Calculations on keutschite (Cu₂AgAsS₄) with HSE yield a calculated bandgap of 1.46 eV.